{"formula": "InGaZnO₄ in the amorphous phase", "case": "O atom (bonded to 1 In, 1 Ga and 1 Zn; 3.41 Å from the defect) at interstitial H (charge -1; as H on metal; nearest metals In at 1.9 Å, Ga at 2.0 Å, Zn at 2.6 Å, Ga at 3.1 Å and Zn at 3.4 Å)", "xc": "r2SCAN", "remark": "such values missed their lab check; a learned potential made the glass; usually not the lowest form at this charge; the sign means little, as η is near 1", "nuclear quadrupole coupling constant C_Q of ¹⁷O [MHz]": 3.57, "quadrupolar asymmetry parameter ηQ": 0.90}